DFT results

Within DFT-PBE, Er2Fe5Pb (Cmcm) is found to have a volume of 17.8 A^3/atom.